Formula & Symmetry & Case & Method & Remark & Result \\
\hline
rhombohedral WMo$_{2}$Co & #166 & - & r2SCAN meta-GGA & - & density of states within about 0.2 eV of the Fermi level 0.759 states/eV per atom; mean Fermi velocity 5.035 10⁵ m/s; spin polarisation near the Fermi level 4.73 %; largest spin moment on one atom 1.702 μB \\
RbIn2TiCl6 & R3 & -1.5% biaxial strain in the (0001) plane & HSE06 hybrid DFT & doubtful: the run may have ended in a false, metastable or unconverged electronic or spin state & largest spin moment on one atom 0.946 μB \\
hexagonal AuAg$_{2}$Sn$_{3}$ & #194 & - & HSE06 hybrid DFT & doubtful: it includes the strain energy of another functional's geometry & energy of formation -0.01 eV per atom \\
TiMo3S2Te6 & P3m1 & - & r2SCAN+rVV10 & - & lattice constant a 3.480 Å; lattice constant c 27.42 Å; density 6.730 g/cm³; mean distance to the nearest neighbour 2.638 Å \\